Computed values

r2SCAN+rVV10 run on TlBiSeS (R3m, no. 160) finished: mean Bader effective charge QB of Tl = 0.58 e, mean Bader effective charge QB of Bi = 1.24 e, mean Bader effective charge QB of Se = -0.84 e, mean Bader effective charge QB of S = -0.98 e
r2SCAN run on SrAl3Si (I4mm, no. 107) finished: mean Bader effective charge QB of Sr = 1.34 e, mean Bader effective charge QB of Al = 0.36 e, mean Bader effective charge QB of Si = -2.42 e
r2SCAN run on LaRhGa2Si (Imm2, no. 44) finished: mean Bader effective charge QB of La = 1.48 e, mean Bader effective charge QB of Rh = -0.98 e, mean Bader effective charge QB of Ga = -0.08 e, mean Bader effective charge QB of Si = -0.34 e
r2SCAN run on GaF3 (R-3c) finished: mean Bader effective charge QB of Ga = 2.25 e, mean Bader effective charge QB of F = -0.75 e
r2SCAN run on lanthanum tetraboride (P4/mbm, no. 127) finished: mean Bader effective charge QB of La = 1.59 e, mean Bader effective charge QB of B = -0.40 e
r2SCAN+rVV10 run on Mg4Te3S (Pmn21, no. 31) finished: mean Bader effective charge QB of Mg = 1.63 e, mean Bader effective charge QB of Te = -1.60 e, mean Bader effective charge QB of S = -1.71 e
r2SCAN run on In5Ga2 (P4/mbm, no. 127) finished: mean Bader effective charge QB of In = 0.05 e, mean Bader effective charge QB of Ga = -0.13 e
r2SCAN run on Li6GeO4Br2 (F-43m, no. 216) finished: mean Bader effective charge QB of Li = 0.90 e, mean Bader effective charge QB of Ge = 2.43 e, mean Bader effective charge QB of O = -1.50 e, mean Bader effective charge QB of Br = -0.90 e
r2SCAN run on GePoO4 (I41/amd, no. 141) finished: mean Bader effective charge QB of Ge = 2.45 e, mean Bader effective charge QB of Po = 2.62 e, mean Bader effective charge QB of O = -1.27 e
r2SCAN+rVV10 run on Cs2HfCl4F2 (C2/m, no. 12) finished: mean Bader effective charge QB of Cs = 0.89 e, mean Bader effective charge QB of Hf = 2.64 e, mean Bader effective charge QB of Cl = -0.72 e, mean Bader effective charge QB of F = -0.77 e
r2SCAN run on ZrNiCd (Cmcm, no. 63) finished: mean Bader effective charge QB of Zr = 1.49 e, mean Bader effective charge QB of Ni = -1.16 e, mean Bader effective charge QB of Cd = -0.33 e
r2SCAN run on CsRbPb2F6 (Amm2, no. 38) finished: mean Bader effective charge QB of Cs = 0.92 e, mean Bader effective charge QB of Rb = 0.91 e, mean Bader effective charge QB of Pb = 1.55 e, mean Bader effective charge QB of F = -0.82 e
r2SCAN run on YbAg3Al2 (Cmmm, no. 65) finished: mean Bader effective charge QB of Yb = 1.45 e, mean Bader effective charge QB of Ag = -0.95 e, mean Bader effective charge QB of Al = 0.71 e
r2SCAN run on ZrPd8Al2 (Immm, no. 71) finished: mean Bader effective charge QB of Zr = 1.80 e, mean Bader effective charge QB of Pd = -0.69 e, mean Bader effective charge QB of Al = 1.87 e
r2SCAN+U+rVV10 run on Ti2I3Br3 (Pm, no. 6) finished: mean Bader effective charge QB of Ti = 1.70 e, mean Bader effective charge QB of I = -0.52 e, mean Bader effective charge QB of Br = -0.62 e
r2SCAN run on Ti2OsPdSb2 (I-42d, no. 122) finished: mean Bader effective charge QB of Ti = 1.45 e, mean Bader effective charge QB of Os = -1.52 e, mean Bader effective charge QB of Pd = -1.21 e, mean Bader effective charge QB of Sb = -0.08 e
r2SCAN run on Zr3InN (C2/m) finished: mean Bader effective charge QB of Zr = 0.94 e, mean Bader effective charge QB of In = -0.88 e, mean Bader effective charge QB of N = -1.93 e
r2SCAN run on Y4Ir2Cu (R-3m, no. 166) finished: mean Bader effective charge QB of Y = 1.56 e, mean Bader effective charge QB of Ir = -2.64 e, mean Bader effective charge QB of Cu = -0.96 e
r2SCAN run on Hf2RhIrAs2 (Pm, no. 6) finished: mean Bader effective charge QB of Hf = 1.78 e, mean Bader effective charge QB of Rh = -1.09 e, mean Bader effective charge QB of Ir = -1.38 e, mean Bader effective charge QB of As = -0.55 e
r2SCAN+rVV10 run on BiPdScSe3 (P21/m, no. 11) finished: mean Bader effective charge QB of Bi = 1.04 e, mean Bader effective charge QB of Pd = -0.17 e, mean Bader effective charge QB of Sc = 1.78 e, mean Bader effective charge QB of Se = -0.88 e
r2SCAN run on LaCo2Ge2 (I4/mmm, no. 139) finished: mean Bader effective charge QB of La = 1.54 e, mean Bader effective charge QB of Co = -0.22 e, mean Bader effective charge QB of Ge = -0.55 e
r2SCAN+rVV10 run on C16H11NO3 (P-1, no. 2) finished: mean Bader effective charge QB of C = 0.21 e, mean Bader effective charge QB of H = 0.12 e, mean Bader effective charge QB of O = -1.13 e, mean Bader effective charge QB of N = -1.35 e
r2SCAN run on Cu6GaSi (P-6m2, no. 187) finished: mean Bader effective charge QB of Cu = -0.04 e, mean Bader effective charge QB of Ga = 0.24 e, mean Bader effective charge QB of Si = 0.01 e
r2SCAN run on lutetium dodecaboride (Fm-3m, no. 225) finished: mean Bader effective charge QB of Lu = 1.87 e, mean Bader effective charge QB of B = -0.16 e